NiTeO₂ (space group #166), neutral antisite Te on the Ni sublattice, 32-atom supercell, referenced to the pure elements / r2SCAN+rVV10 (remark: doubtful: it includes the strain energy of another functional's geometry) / ΔEf 0.91 eV
CaMgLaAg(110) slab (space group #99), film thickness 10.6 Å / mBEEF / E_vac − EF 3.08 eV
Ti₂TaMn(110) slab (space group #123), film thickness 8.4 Å / rev-vdW-DF2 / E_vac − EF 4.63 eV
BaSrZn2SiSn (space group P3m1), neutral Zn vacancy (next to 3 Sn), 24-atom cell, from the pure elements / hybrid DFT (HSE06) (remark: doubtful: it includes the strain energy of another functional's geometry) / ΔEf 0.97 eV
ordered Ba₁.₅Sr₀.₅CaTcO₆ (space group #81) / DFT (r2SCAN) / E_f -2.69 eV per atom
CaLa2Ag6 (space group P6/mmm) / DFT-PBEsol / D(E) averaged from about 0.4 eV below to about 0.4 eV above EF 0.694 states/eV per atom
CsGdCdSe₃ (space group #63), substitutional Bi on the Cd site, 1-in-6 replacement / DFT-PBEsol / unit-cell parameter a 4.334 angstrom / length of lattice vector b 15.90 angstrom / lattice parameter c 11.04 angstrom / average distance from the impurity site to the 4 nearest atoms 2.797 angstrom / change in average atomic volume 2.299 %
RuIrS₄ (space group #14) / DFT-PBEsol / compression modulus 191 GPa
Hf₂Zr₂V₃Fe₃W₂ (space group #160) / MACE-MPA-0 (machine-learned potential) / speed of sound (shear waves, polycrystal) 2.303 km s⁻¹ / Debye temperature from elastic constants 304.1 K
NbPd₂ (space group #71), substitutional Bi on the Nb site, 1-in-9 replacement / hybrid DFT (HSE06) / D(E) averaged from about 0.4 eV below to about 0.4 eV above EF 0.514 states/eV per atom
LiBa₅Nb₄O₁₅ (space group #166), neutral vacant O site (site 2 of 3), 25-atom host supercell / DFT (r2SCAN) / average nearest-neighbor outward relaxation at the defect site 0.168 angstrom / largest displacement magnitude among host-lattice atoms 0.273 angstrom
rhombohedral LaGaO3 (space group R-3c), Hg substituting for Ga, 1 in 6 / PET-OMat-S+D3(BJ) (machine-learned potential) / ΔE_sub 6.22 eV